DFT results

LaYAuZn (F-43m) | r2SCAN | cell length a 7.364 Å
Rb2TeO4 (I4/mmm), N substituting for O (next to 2 Te), 1 in 20 | r2SCAN | cell length a 4.020 Å | c-axis lattice parameter 14.08 Å | mean dopant-site bond length (CN = 2) 2.037 Å | volumetric strain based on volume per atom 0.654 %
AuSb (gold antimonide) (R-3m, #166), tin-for-antimony substitution (Sn_Sb), 1 in every 14 substituted | r2SCAN | cell length a 4.116 Å | c-axis lattice parameter 19.25 Å | mean dopant-site bond length (CN = 3) 2.767 Å | volumetric strain based on volume per atom 0.119 %
ordered Cd0.25Zn0.75O (Pm, #6) | r2SCAN | cell length a 5.757 Å | lattice parameter b 3.307 Å | c-axis lattice parameter 10.76 Å
Ba2CuO3 (Immm), Hf substituting for Ba, 1 in 10 | r2SCAN | cell length a 3.759 Å | lattice parameter b 4.144 Å | c-axis lattice parameter 13.19 Å | mean dopant-site bond length (CN = 7) 2.351 Å | volumetric strain based on volume per atom 0.559 %
ZrNb2N3 (zirconium niobium nitride) (R32, #155) | r2SCAN | cell length a 5.252 Å | c-axis lattice parameter 16.70 Å
RhNi3Se8 (rhodium nickel selenide) (P-3m1, #164) | r2SCAN+D3(BJ) | cell length a 7.163 Å | c-axis lattice parameter 4.953 Å
YPt5As (yttrium platinum arsenide) (P4/mmm, #123) | r2SCAN | cell length a 4.075 Å | c-axis lattice parameter 7.174 Å
CaAsP2 (P-1, #2) | HSE06 | cell length a 4.428 Å | lattice parameter b 6.617 Å | c-axis lattice parameter 6.873 Å | density 3.419 g cm⁻³ | ⟨dNN⟩ 2.401 Å | mean interatomic distance between calcium and its 9 nearest neighbouring atoms 3.140 Å
Cu3AsSe4 (I-42m, #121), bismuth-for-arsenic substitution (Bi_As), 1 in every 4 substituted | r2SCAN | cell length a 5.597 Å | c-axis lattice parameter 11.19 Å | mean dopant-site bond length (CN = 4) 2.718 Å | volumetric strain based on volume per atom 2.324 %
perovskite YTiO3 (Pnma), Pt substituting for Ti, 1 in 8 | r2SCAN | cell length a 5.622 Å | lattice parameter b 7.876 Å | c-axis lattice parameter 5.314 Å | mean dopant-site bond length (CN = 6) 2.316 Å | volumetric strain based on volume per atom 2.230 %
Ta2Ge (tantalum germanide) (Pnma, #62) | r2SCAN | cell length a 6.803 Å | lattice parameter b 3.523 Å | c-axis lattice parameter 8.443 Å | density 14.26 g cm⁻³ | ⟨dNN⟩ 2.612 Å | minimum nearest-neighbour distance 2.580 Å
A15 Ta3Au, scandium-for-tantalum substitution (Sc_Ta), 16.7% Sc doping | r2SCAN | cell length a 5.234 Å | mean dopant-site bond length (CN = 14) 3.047 Å | volumetric strain based on volume per atom 1.349 %
Ta2Co6B (tantalum cobalt boride) (Fm-3m, #225), carbon-for-boron substitution (C_B), 1 in every 4 substituted | r2SCAN | cell length a 7.346 Å | mean dopant-site bond length (CN = 6) 1.860 Å | volumetric strain based on volume per atom -0.191 %
BiTeO3I (P21/c) | r2SCAN+D3(BJ) | cell length a 9.101 Å | lattice parameter b 7.097 Å | c-axis lattice parameter 8.031 Å | β angle of the conventional unit cell 104.1 °
Au-Ag compound AuAg3 (Cmcm, #63) | r2SCAN | cell length a 5.805 Å | lattice parameter b 10.06 Å | c-axis lattice parameter 4.773 Å | density 12.41 g cm⁻³ | ⟨dNN⟩ 2.895 Å | minimum nearest-neighbour distance 2.894 Å
PbCdSn2Se4 (lead cadmium tin selenide) (P2/m, #10) | r2SCAN | cell length a 7.339 Å | lattice parameter b 4.220 Å | c-axis lattice parameter 7.362 Å
Ag2Ga2SeTe3 (C2) | r2SCAN | cell length a 13.29 Å | lattice parameter b 6.314 Å | c-axis lattice parameter 6.234 Å | density 5.821 g cm⁻³ | ⟨dNN⟩ 2.574 Å | β angle of the conventional unit cell 117.0 °
Ca3SiO (Imma, #74), titanium-for-calcium substitution (Ti_Ca) (11-fold site), 8.33% Ti doping | r2SCAN | cell length a 6.660 Å | lattice parameter b 9.109 Å | c-axis lattice parameter 6.666 Å | mean dopant-site bond length (CN = 2) 2.124 Å | volumetric strain based on volume per atom -2.502 %
NpCo2Si2 (neptunium cobalt silicide) (I4/mmm, #139), aluminum-for-silicon substitution (Al_Si), 1 in every 10 substituted | PBEsol (remark: not the ground state) | cell length a 3.820 Å | c-axis lattice parameter 9.740 Å | mean dopant-site bond length (CN = 5) 2.355 Å | volumetric strain based on volume per atom 0.977 %
A15 Ti3Pt, iridium-for-titanium substitution (Ir_Ti), 1 in every 24 substituted | r2SCAN | cell length a 5.010 Å | mean dopant-site bond length (CN = 14) 2.893 Å | volumetric strain based on volume per atom -0.725 %
Ca-Zn-Ga-Al compound Ca2ZnGa3Al4 (P-4m2, #115), tin-for-gallium substitution (Sn_Ga) (4-fold site), 1 in every 12 substituted | r2SCAN | cell length a 4.278 Å | c-axis lattice parameter 10.94 Å | mean dopant-site bond length (CN = 4) 2.700 Å | volumetric strain based on volume per atom 1.376 %
Cu2CdSnTe4 (I-42m), Ca substituting for Cd, 1 in 4 | HSE06 (remark: doubtful: the k-mesh, or the interpolation on it, may be too coarse) | cell length a 6.364 Å | c-axis lattice parameter 12.27 Å
Y2HfIr3 (P4/mmm) | r2SCAN | cell length a 3.260 Å | c-axis lattice parameter 10.78 Å
Ca-Zn-Ga compound Ca3Zn2Ga9 (C2/m, #12) | r2SCAN | cell length a 13.39 Å | lattice parameter b 9.782 Å | c-axis lattice parameter 4.294 Å
Sc-Ir-Ag compound Sc2IrAg (P4/mmm, #123), lead-for-silver substitution (Pb_Ag), 1 in every 8 substituted | r2SCAN | cell length a 4.740 Å | c-axis lattice parameter 3.237 Å | mean dopant-site bond length (CN = 14) 3.103 Å | volumetric strain based on volume per atom 1.336 %
Ta-Mn-Rh compound TaMn4Rh (F-43m, #216), chromium-for-manganese substitution (Cr_Mn), 1 in every 16 substituted | r2SCAN | cell length a 6.642 Å | mean dopant-site bond length (CN = 6) 2.344 Å | volumetric strain based on volume per atom 0.318 %
orthorhombic calcium titanium oxide (Pnma, #62), phosphorus-for-oxygen substitution (P_O) (5-fold site), 1 in every 24 substituted | HSE06 | cell length a 5.619 Å | lattice parameter b 7.572 Å | c-axis lattice parameter 5.496 Å | mean dopant-site bond length (CN = 2) 2.315 Å | volumetric strain based on volume per atom 5.531 %
Pb3SeTe2 (C2/c, #15) | r2SCAN | cell length a 7.856 Å | lattice parameter b 13.63 Å | c-axis lattice parameter 7.861 Å | density 7.999 g cm⁻³ | ⟨dNN⟩ 3.152 Å | β angle of the conventional unit cell 109.5 °
Ba2Pd4AuGe3 (barium palladium gold germanide) (P-4m2, #115) | r2SCAN | cell length a 4.508 Å | c-axis lattice parameter 10.51 Å
double perovskite Ba2ScSbO6, germanium-for-antimony substitution (Ge_Sb), 1 in every 4 substituted | r2SCAN | cell length a 8.188 Å | mean dopant-site bond length (CN = 6) 1.945 Å | volumetric strain based on volume per atom -1.194 %
ZrTiFe2 (P4/mmm) | r2SCAN | cell length a 3.048 Å | c-axis lattice parameter 6.119 Å